Task: estimate the r2SCAN result for AgScGeS3 in Cmcm.
Answer: calculated least direct gap 1.44 eV

Q: What does HSE06 give for Sr2GdIrO6 in P21/c?
A: The calculated least direct gap is 1.19 eV.